Computed values

4H-SiC, (Ti_Si + S_C) complex, 4H polytype, charge +1, spin 1/2, on the quasi-cubic site of C and the quasi-cubic site of Si, about Cs symmetry, nucleus: S with 3 Si at 2.17 to 2.19 Å and 1 Ti at 2.39 Å, part of the defect, 2.39 Å from the atom with the most spin
functional: DD-PBE0 on HSE06 geometries
remark: not fully relaxed
e²Qq/h of ³³S: 8.11 MHz
Voronoi spin population of the atom: 0.033 electrons

w-AlN, (S_N + Be_Al) complex, charge +1, spin 1/2, about Cs symmetry, nucleus: S with 1 Be at 2.04 Å and 3 Al at 2.21 to 2.30 Å, part of the defect, 3.11 Å from the atom with the most spin
functional: PBEsol on HSE06 geometries
e²Qq/h of ³³S: -3.17 MHz
Voronoi spin population of the atom: 0.044 electrons